Computed values

With r2SCAN+rVV10, we obtain for Tm(OH)2Cl [Pnma] (at 300 K) a frequency at which the normalised accumulated lattice thermal conductivity reaches 50% of 59 cm^-1 and a frequency at which the normalised accumulated lattice thermal conductivity reaches 90% of 161 cm^-1.